First-principles data

V$_{3}$C (Cmcm); DFT-r2SCAN; atomic volume: 11 Å³/atom